{"compound": "Y4SnSe2 (yttrium tin selenide)", "space_group": "Cmcm", "method": "r2SCAN+rVV10", "minimum yttrium–selenium bond distance d_min [Å]": 2.78, "minimum yttrium–tin bond distance d_min [Å]": 3.04}
{"compound": "Ce2SbS5Br", "space_group": "P21/c", "method": "r2SCAN meta-GGA", "zz component of the Sb electric-field-gradient tensor in its principal axis system [×10²¹ V/m²]": -25.9, "Sb quadrupolar asymmetry parameter ηQ": 0.31, "absolute value of eQV_zz/h at the antimony nucleus [MHz]": 340, "highest ν_NQR(Sb) [MHz]": 100, "zz component of the Br electric-field-gradient tensor in its principal axis system [×10²¹ V/m²]": -2.49, "Br quadrupolar asymmetry parameter ηQ": 0.47}